First-principles data

Task: estimate the HSE03 result for the (10-10) surface of Sc8Te (P-62m) (7.2 Å film).
Answer: density of states within about 0.2 eV of the Fermi level 1.033 states/eV per atom

Task: estimate the HSE06 hybrid DFT result for the (11-20) surface of Zr4C2TeSe (P-6m2) (5.2 Å film).
Answer: density of states within about 0.2 eV of the Fermi level 0.308 states/eV per atom

Q: What does r2SCAN meta-GGA give for the CaHg₂ (11-20) surface (P6/mmm) (7.3 Å thick) (remark: doubtful)?
A: The density of states within about 0.2 eV of the Fermi level is 0.791 states/eV per atom.

Task: estimate the BLYP result for CoNiPdPt (I-4m2).
Answer: density of states within about 0.2 eV of the Fermi level 1.230 states/eV per atom, mean Fermi velocity 2.881 10⁵ m/s, spin polarisation near the Fermi level -61.52 % and largest spin moment on one atom 1.846 μB

Task: estimate the rev-vdW-DF2 result for hexagonal cobaltous sulfide.
Answer: density of states within about 0.2 eV of the Fermi level 0.776 states/eV per atom and mean Fermi velocity 3.207 10⁵ m/s

Q: What does HSE06 hybrid DFT give for the NiZn₃Zr₂ (10-10) surface (P6₃/mmc) (4.4 Å thick)?
A: The density of states within about 0.2 eV of the Fermi level is 0.740 states/eV per atom.

Q: What does SOGGA give for the Heusler AlPd₂Ti (110) surface (Fm-3m) (10.9 Å thick)?
A: The density of states within about 0.2 eV of the Fermi level is 0.780 states/eV per atom.

Q: What does DFT (PBEsol) give for the InNiY₂ (110) surface (P4/mmm) (12.0 Å thick)?
A: The density of states within about 0.2 eV of the Fermi level is 0.697 states/eV per atom.

Q: What does r2SCAN meta-GGA give for the CaLa₄Mg₅ (110) surface (P4/mmm) (11.1 Å thick) (remark: doubtful)?
A: The density of states within about 0.2 eV of the Fermi level is 0.931 states/eV per atom.

Task: estimate the r2SCAN meta-GGA result for a (0001) film of BaSn3 (about 8 Å thick, with Pb for the outermost Sn) (remark: doubtful).
Answer: density of states within about 0.2 eV of the Fermi level 0.582 states/eV per atom

Task: estimate the DFT (PBEsol) result for the InRhU (10-10) surface (P-62m) (6.2 Å thick) (remark: doubtful).
Answer: density of states within about 0.2 eV of the Fermi level 2.362 states/eV per atom and spin polarisation near the Fermi level 65.39 %

Task: estimate the HSE06 hybrid DFT result for the Ba₃Ge₄Pd₂ (110) surface (C2/m) (15.9 Å thick).
Answer: density of states within about 0.2 eV of the Fermi level 0.417 states/eV per atom

Task: estimate the DFT-LDA result for an atomically thin sheet of AgO₃Se (P2₁/m) (thickness of 2 layers).
Answer: density of states within about 0.2 eV of the Fermi level 0.663 states/eV per atom

Q: What does HSE06 hybrid DFT give for the CsCl-type CuGd (110) surface (9.7 Å thick)?
A: The density of states within about 0.2 eV of the Fermi level is 0.635 states/eV per atom, the spin polarisation near the Fermi level is 7.23 % and the largest spin moment on one atom is 7.241 μB.

Task: estimate the r2SCAN meta-GGA result for SZn₂Zr₄ (C2/m).
Answer: density of states within about 0.2 eV of the Fermi level 0.841 states/eV per atom

Task: estimate the DFT-LDA result for a (11-20) slab of Au₂InSn (approximately 8 Å thick, indexed in the ordered unit cell, with Bi on the outermost In sites).
Answer: density of states within about 0.2 eV of the Fermi level 0.437 states/eV per atom